Simulation summary

Q: What does r2SCAN give for Ga₈Cu₃Lu₃ [Immm]?
A: The net spin moment is 0.00 μB/atom.